At the GGA-PBEsol level, Mg on C's site in C in Fd-3m (neutral, 2 unpaired electrons) (remark: rough, as its spin state depends on the k-points; sensitive to a small gap between the defect's levels) shows a radial force constant of the shortest Mg–C pair of 24.7 eV/Å² and a bond-stretching force constant between magnesium and each of its 2nd to 4th closest carbon atoms of 20.3 eV/Å².